Computed values

binary-encounter-Bethe (BEB) theory on G0W0 levels//ωB97X-D3(BJ) run on gaseous Si(nPr), name: propylsilicon (remark: this method missed its lab check) finished: peak total electron-impact ionisation cross-section = 13.2 Å²
binary-encounter-Bethe (BEB) theory on G0W0 levels//ωB97X-D3(BJ) run on gaseous AlMe3(NHMe2), name: (dimethylamine)trimethylaluminium (remark: this method missed its lab check) finished: peak total electron-impact ionisation cross-section = 22.3 Å²
binary-encounter-Bethe (BEB) theory on Hartree-Fock orbitals with an ωB97M-V threshold run on gaseous SiH3(NCO), name: (isocyanato)silane (remark: this method missed its lab check) finished: peak total electron-impact ionisation cross-section = 8.05 Å²
binary-encounter-Bethe (BEB) theory on G0W0 levels//ωB97X-D3(BJ) run on gaseous MoCl5(thf), name: pentachloro(tetrahydrofuran)molybdenum (remark: not checked against measurements) finished: peak total electron-impact ionisation cross-section = 35.3 Å², position of the maximum in the electron ionisation cross-section = 71 eV
binary-encounter-Bethe (BEB) theory on Hartree-Fock orbitals with an ωB97M-V threshold run on gaseous P(iPr)Cl2, name: dichloro(isopropyl)phosphine (remark: this method missed its lab check) finished: peak total electron-impact ionisation cross-section = 17.1 Å²
binary-encounter-Bethe (BEB) theory on Hartree-Fock orbitals with an ωB97M-V threshold run on gaseous AlMe(OH)2, name: dihydroxo(methyl)aluminium (remark: this method missed its lab check) finished: peak total electron-impact ionisation cross-section = 8.91 Å²
binary-encounter-Bethe (BEB) theory on G0W0 levels//ωB97X-D3(BJ) run on gaseous TiCpMe2, name: (cyclopentadienyl)dimethyltitanium (remark: not checked against measurements) finished: peak total electron-impact ionisation cross-section = 23.3 Å², position of the maximum in the electron ionisation cross-section = 71 eV
binary-encounter-Bethe (BEB) theory on G0W0 levels//ωB97X-D3(BJ) run on gaseous Zn(NEt2)2, name: bis(diethylamido)zinc (remark: this method missed its lab check) finished: peak total electron-impact ionisation cross-section = 31.6 Å²
binary-encounter-Bethe (BEB) theory on Hartree-Fock orbitals with an ωB97M-V threshold run on gaseous BiS, name: bismuth monosulfide (remark: this method missed its lab check) finished: peak total electron-impact ionisation cross-section = 8.97 Å²
binary-encounter-Bethe (BEB) theory on G0W0 levels//ωB97X-D3(BJ) run on gaseous Ti(OtBu)4, name: tetrakis(tert-butoxo)titanium (remark: not checked against measurements) finished: peak total electron-impact ionisation cross-section = 58.3 Å², position of the maximum in the electron ionisation cross-section = 76 eV
binary-encounter-Bethe (BEB) theory on Hartree-Fock orbitals with an ωB97M-V threshold run on gaseous Al(NEtMe2), name: (ethyldimethylamine)aluminium (remark: this method missed its lab check) finished: peak total electron-impact ionisation cross-section = 18.2 Å²
binary-encounter-Bethe (BEB) theory on G0W0 levels//ωB97X-D3(BJ) run on gaseous SI2, name: sulfur diiodide (remark: this method missed its lab check) finished: peak total electron-impact ionisation cross-section = 15.0 Å²
binary-encounter-Bethe (BEB) theory on Hartree-Fock orbitals with an ωB97M-V threshold run on gaseous BCl2, name: boron dichloride (remark: this method missed its lab check) finished: peak total electron-impact ionisation cross-section = 7.86 Å²
binary-encounter-Bethe (BEB) theory on G0W0 levels//ωB97X-D3(BJ) run on gaseous ReCl4, name: rhenium tetrachloride (remark: not checked against measurements) finished: peak total electron-impact ionisation cross-section = 18.9 Å², position of the maximum in the electron ionisation cross-section = 69 eV
binary-encounter-Bethe (BEB) theory on Hartree-Fock orbitals with an ωB97M-V threshold run on gaseous Zn(OiPr)2, name: diisopropoxozinc (remark: this method missed its lab check) finished: peak total electron-impact ionisation cross-section = 21.1 Å²
binary-encounter-Bethe (BEB) theory on G0W0 levels//ωB97X-D3(BJ) run on gaseous WO2(OH), name: hydroxodioxotungsten (remark: not checked against measurements) finished: peak total electron-impact ionisation cross-section = 9.72 Å², position of the maximum in the electron ionisation cross-section = 90 eV
binary-encounter-Bethe (BEB) theory on Hartree-Fock orbitals with an ωB97M-V threshold run on gaseous SnCl2(OH)2, name: dichlorodihydroxotin (remark: this method missed its lab check) finished: peak total electron-impact ionisation cross-section = 12.0 Å²
binary-encounter-Bethe (BEB) theory on Hartree-Fock orbitals with an ωB97M-V threshold run on gaseous BMe(NEt2), name: (diethylamido)(methyl)boron (remark: this method missed its lab check) finished: peak total electron-impact ionisation cross-section = 17.7 Å²
binary-encounter-Bethe (BEB) theory on G0W0 levels//ωB97X-D3(BJ) run on gaseous SiH(OEt)3, name: triethoxysilane (remark: this method missed its lab check) finished: peak total electron-impact ionisation cross-section = 25.7 Å²
binary-encounter-Bethe (BEB) theory on Hartree-Fock orbitals with an ωB97M-V threshold run on gaseous GeCl2(C2H4), name: dichloro(ethylene)germanium (remark: this method missed its lab check) finished: peak total electron-impact ionisation cross-section = 14.7 Å²
binary-encounter-Bethe (BEB) theory on G0W0 levels//ωB97X-D3(BJ) run on gaseous GeMe2(vinyl), name: dimethyl(vinyl)germanium (remark: this method missed its lab check) finished: peak total electron-impact ionisation cross-section = 15.9 Å²
binary-encounter-Bethe (BEB) theory on G0W0 levels//ωB97X-D3(BJ) run on gaseous ScH(iPr)2, name: hydridodiisopropylscandium (remark: not checked against measurements) finished: peak total electron-impact ionisation cross-section = 23.7 Å², position of the maximum in the electron ionisation cross-section = 68 eV
binary-encounter-Bethe (BEB) theory on G0W0 levels//ωB97X-D3(BJ) run on gaseous Co(EtCp)(OH), name: (ethylcyclopentadienyl)(hydroxo)cobalt (remark: not checked against measurements) finished: peak total electron-impact ionisation cross-section = 22.6 Å², position of the maximum in the electron ionisation cross-section = 82 eV
binary-encounter-Bethe (BEB) theory on Hartree-Fock orbitals with an ωB97M-V threshold run on gaseous SiCl3(OiPr), name: trichloro(isopropoxy)silane (remark: this method missed its lab check) finished: peak total electron-impact ionisation cross-section = 19.9 Å²
binary-encounter-Bethe (BEB) theory on G0W0 levels//ωB97X-D3(BJ) run on gaseous CHF2CHF, name: 1,2,2-trifluoroethyl radical (remark: this method missed its lab check) finished: peak total electron-impact ionisation cross-section = 7.58 Å²
binary-encounter-Bethe (BEB) theory on G0W0 levels//ωB97X-D3(BJ) run on gaseous RhH(CO)4, name: tetracarbonylhydridorhodium (remark: not checked against measurements) finished: peak total electron-impact ionisation cross-section = 18.0 Å², position of the maximum in the electron ionisation cross-section = 89 eV
binary-encounter-Bethe (BEB) theory on G0W0 levels//ωB97X-D3(BJ) run on gaseous Se(NH2)2, name: diamidoselenium (remark: this method missed its lab check) finished: peak total electron-impact ionisation cross-section = 10.1 Å²
binary-encounter-Bethe (BEB) theory on G0W0 levels//ωB97X-D3(BJ) run on gaseous AlH(OiPr), name: hydrido(isopropoxo)aluminium (remark: this method missed its lab check) finished: peak total electron-impact ionisation cross-section = 14.2 Å²
binary-encounter-Bethe (BEB) theory on Hartree-Fock orbitals with an ωB97M-V threshold run on gaseous SiCl3(OSiMe3), name: trichloro(trimethylsiloxy)silane (remark: this method missed its lab check) finished: peak total electron-impact ionisation cross-section = 23.7 Å²
binary-encounter-Bethe (BEB) theory on G0W0 levels//ωB97X-D3(BJ) run on gaseous LiCl, name: lithium chloride (remark: this method missed its lab check) finished: peak total electron-impact ionisation cross-section = 6.48 Å²
binary-encounter-Bethe (BEB) theory on G0W0 levels//ωB97X-D3(BJ) run on gaseous Ru(allyl)(CO), name: (allyl)(carbonyl)ruthenium (remark: not checked against measurements) finished: peak total electron-impact ionisation cross-section = 18.8 Å², position of the maximum in the electron ionisation cross-section = 74 eV
binary-encounter-Bethe (BEB) theory on G0W0 levels//ωB97X-D3(BJ) run on gaseous Mn(CF3)(CO)4, name: tetracarbonyl(trifluoromethyl)manganese (remark: not checked against measurements) finished: peak total electron-impact ionisation cross-section = 20.6 Å², position of the maximum in the electron ionisation cross-section = 104 eV